First-principles data

formula  symmetry  case  functional  remark  energy of substitution [eV]
tetragonal trigermanium tetranitride (Ge3N4)  #141  substitutional niobium on the germanium site (4-fold site), 1 in 12  WC  doubtful: it includes the strain energy of another functional's geometry  -0.54
In3Ga3B2As8  Pm  Zn substituting for In (site 1 of 3), 1 in 6  AM05  doubtful: it includes the strain energy of another functional's geometry  -0.02
orthorhombic zinc silicon nitride  #33  substitutional sulfur on the nitrogen site (site 2 of 2), 1 in 16  DFT-PBEsol  -  3.63
trigonal Mg3Zn5S8  #156  substitutional arsenic on the sulfur site (site 5 of 8), 1 in 24  mBEEF  doubtful: it includes the strain energy of another functional's geometry  3.81
Cu3AsS4  I-42m  Pd substituting for Cu (site 1 of 2), 1 in 15  DFT-r2SCAN  -  0.67
tetragonal AuCu2GaTe4  #121  substitutional zinc on the gallium site, 1 in 4  DFT-HSE06  -  0.57
CdZn3S2Te2  P-4m2  As substituting for S, 1 in 8  r2SCAN+SOC  -  1.98
hexagonal Ba4Ta2O9  #176  substitutional bromine on the oxygen site (4-fold site), 1 in 18  vdW-DF2  doubtful: it includes the strain energy of another functional's geometry  3.22
cubic PrNi4Cd  #216  substitutional mercury on the cadmium site, 1 in 4  DFT-r2SCAN  doubtful: it includes the strain energy of another functional's geometry  -0.30
trigonal Pt2Al3  #164  substitutional tantalum on the aluminum site (6-fold site), 1 in 18  DFT-HSE06  -  2.36
monoclinic CaYSc2Se4  #10  substitutional zirconium on the calcium site, 1 in 4  DFT-PBEsol  -  1.81
monoclinic NiV2Se6  #12  substitutional tin on the vanadium site, 1 in 6  r2SCAN+D3(BJ)  -  2.91